r²SCAN gives a neutral Te vacancy (4-fold site) in CsLaCdTe3 (Cmcm) (36-atom cell) an average outward relaxation of the first-neighbor shell around the defect of -0.275 Å and a maximum host-atom displacement Δr_max of 0.849 Å.
r²SCAN gives the neutral point defect V_Cu in orthorhombic AgCuIn4 (Fmmm) (calculated in a cell of 24 atoms) an average outward relaxation of the first-neighbor shell around the defect of -0.047 Å and a maximum host-atom displacement Δr_max of 0.082 Å.
HSE06 gives the neutral point defect Ge_Si in orthorhombic Ge3Si2C3 (Fmm2) (calculated in a cell of 64 atoms) an average outward relaxation of the first-neighbor shell around the defect of 0.078 Å and a maximum host-atom displacement Δr_max of 0.084 Å.
GGA-PBEsol gives a neutral Na vacancy (6-fold site) in Na2CaP2O7 (P-1) (48-atom cell) an average outward relaxation of the first-neighbor shell around the defect of 0.173 Å and a maximum host-atom displacement Δr_max of 0.269 Å.
GGA-PBEsol predicts that a neutral Se vacancy (site 1 of 3) in Ag2SnSe3 (Fdd2) (24-atom cell) has an average outward relaxation of the first-neighbor shell around the defect of 0.211 Å and a maximum host-atom displacement Δr_max of 1.010 Å.
r²SCAN predicts that a neutral W-on-Mo antisite (next to 2 Ta and 6 W) in TaW5Mo6 (Immm) (24-atom cell) has an average outward relaxation of the first-neighbor shell around the defect of 0.003 Å and a maximum host-atom displacement Δr_max of 0.008 Å.
r²SCAN predicts that the neutral point defect V_Sr in tetragonal SrTiPd6 (P4/mmm) (calculated in a cell of 32 atoms) has an average outward relaxation of the first-neighbor shell around the defect of -0.162 Å and a maximum host-atom displacement Δr_max of 0.378 Å.
r²SCAN predicts that the neutral point defect Ge_V in half-Heusler VCoGe (calculated in a cell of 24 atoms) has an average outward relaxation of the first-neighbor shell around the defect of 0.027 Å and a maximum host-atom displacement Δr_max of 0.027 Å.
r²SCAN predicts that a neutral Ti vacancy in TiNbZn2 (P4/mmm) (32-atom cell) has an average outward relaxation of the first-neighbor shell around the defect of -0.038 Å and a maximum host-atom displacement Δr_max of 0.044 Å.
GGA-PBEsol predicts that the neutral point defect V_Sn (14-fold site) in monoclinic AuSn3 (C2) (calculated in a cell of 32 atoms) has an average outward relaxation of the first-neighbor shell around the defect of -0.047 Å and a maximum host-atom displacement Δr_max of 0.375 Å.
r²SCAN gives the neutral point defect Zn_Te (site 5 of 5) in monoclinic Zn6SeTe5 (Pm) (calculated in a cell of 24 atoms) an average outward relaxation of the first-neighbor shell around the defect of -0.070 Å and a maximum host-atom displacement Δr_max of 0.144 Å.
rVV10 predicts that the neutral point defect Vac_O (4-fold site) in hexagonal VNbO4 (P-6m2) (calculated in a cell of 24 atoms) has an average outward relaxation of the first-neighbor shell around the defect of -0.117 Å and a maximum host-atom displacement Δr_max of 1.078 Å.
r²SCAN predicts that the neutral point defect V_K in rhombohedral KTe3O6F (R-3) (calculated in a cell of 44 atoms) has an average outward relaxation of the first-neighbor shell around the defect of 0.056 Å and a maximum host-atom displacement Δr_max of 0.081 Å.
r²SCAN gives a neutral Pt vacancy (next to 1 As, 7 Cu and 4 Pt) in Pt6Cu5As (Immm) (36-atom cell) an average outward relaxation of the first-neighbor shell around the defect of -0.061 Å and a maximum host-atom displacement Δr_max of 0.249 Å.
r²SCAN predicts that a neutral O vacancy (3-fold site) in ScBiRu2O6 (R3) (30-atom cell) has an average outward relaxation of the first-neighbor shell around the defect of -0.268 Å and a maximum host-atom displacement Δr_max of 1.159 Å.
GGA-PBEsol gives a neutral Te vacancy (site 3 of 7) in MgZn6Te7 (R3m) (42-atom cell) an average outward relaxation of the first-neighbor shell around the defect of -0.387 Å and a maximum host-atom displacement Δr_max of 0.923 Å.
r²SCAN predicts that the neutral point defect V_Pd in hexagonal PdAg3 (P6_3/mmc) (calculated in a cell of 24 atoms) has an average outward relaxation of the first-neighbor shell around the defect of -0.017 Å and a maximum host-atom displacement Δr_max of 0.019 Å.
r²SCAN gives the neutral point defect V_Ti (13-fold site) in hexagonal Ti6CuGa2 (P-62m) (calculated in a cell of 27 atoms) an average outward relaxation of the first-neighbor shell around the defect of -0.021 Å and a maximum host-atom displacement Δr_max of 0.163 Å.
r²SCAN gives the neutral point defect V_Ni (site 3 of 5) in orthorhombic IrNi5 (Amm2) (calculated in a cell of 36 atoms) an average outward relaxation of the first-neighbor shell around the defect of -0.024 Å and a maximum host-atom displacement Δr_max of 0.047 Å.
GGA-PBEsol predicts that the neutral point defect V_Pt in tetragonal CaPdPtGe2 (I-4m2) (calculated in a cell of 25 atoms) has an average outward relaxation of the first-neighbor shell around the defect of -0.218 Å and a maximum host-atom displacement Δr_max of 0.221 Å.
r²SCAN+rVV10 gives the neutral point defect V_Ge (site 2 of 4) in monoclinic Ge4SSe3 (Pc) (calculated in a cell of 32 atoms) an average outward relaxation of the first-neighbor shell around the defect of 0.038 Å and a maximum host-atom displacement Δr_max of 0.635 Å.
r²SCAN gives a neutral Ga vacancy in CoGa4Al (I4/mcm) (24-atom cell) an average outward relaxation of the first-neighbor shell around the defect of -0.130 Å and a maximum host-atom displacement Δr_max of 1.246 Å.
r²SCAN gives a neutral Al vacancy (10-fold site) in BaFe2Al9 (P6/mmm) (24-atom cell) an average outward relaxation of the first-neighbor shell around the defect of 0.017 Å and a maximum host-atom displacement Δr_max of 0.081 Å.
r²SCAN gives the neutral point defect V_Zn in tetragonal CoPd6Zn (P4/mmm) (calculated in a cell of 32 atoms) an average outward relaxation of the first-neighbor shell around the defect of -0.011 Å and a maximum host-atom displacement Δr_max of 0.017 Å.
r²SCAN gives the neutral point defect V_B in trigonal Ti2TaB6 (P-31m) (calculated in a cell of 27 atoms) an average outward relaxation of the first-neighbor shell around the defect of 0.029 Å and a maximum host-atom displacement Δr_max of 0.037 Å.
HSE06 gives the neutral point defect V_S in orthorhombic RbAuCdS2 (Pcca) (calculated in a cell of 40 atoms) an average outward relaxation of the first-neighbor shell around the defect of -0.241 Å and a maximum host-atom displacement Δr_max of 0.469 Å.
r²SCAN predicts that a neutral Mg vacancy (site 4 of 4) in Mg4Ni5Sn6 (Cm) (45-atom cell) has an average outward relaxation of the first-neighbor shell around the defect of -0.043 Å and a maximum host-atom displacement Δr_max of 0.055 Å.
r²SCAN gives the neutral point defect V_Si (site 1 of 2) in trigonal NbWSi2C4 (P3m1) (calculated in a cell of 32 atoms) an average outward relaxation of the first-neighbor shell around the defect of 0.208 Å and a maximum host-atom displacement Δr_max of 0.238 Å.
r²SCAN predicts that the neutral point defect V_C (site 4 of 7) in monoclinic Hf3Nb3TiC7 (Cm) (calculated in a cell of 42 atoms) has an average outward relaxation of the first-neighbor shell around the defect of 0.126 Å and a maximum host-atom displacement Δr_max of 0.158 Å.
r²SCAN predicts that the neutral point defect V_Ca (12-fold site) in monoclinic Li4Ca3Si2N6 (C2/m) (calculated in a cell of 30 atoms) has an average outward relaxation of the first-neighbor shell around the defect of -0.003 Å and a maximum host-atom displacement Δr_max of 0.268 Å.
r²SCAN gives the neutral point defect Pd_Mg in tetragonal MgZrPd2 (P4/mmm) (calculated in a cell of 32 atoms) an average outward relaxation of the first-neighbor shell around the defect of 0.063 Å and a maximum host-atom displacement Δr_max of 0.245 Å.
r²SCAN gives a neutral vanadium-on-tungsten antisite defect (14-fold site) in tetragonal V4W5 (I4/mmm) (calculated in a cell of 27 atoms) an average outward relaxation of the first-neighbor shell around the defect of -0.013 Å and a maximum host-atom displacement Δr_max of 0.020 Å.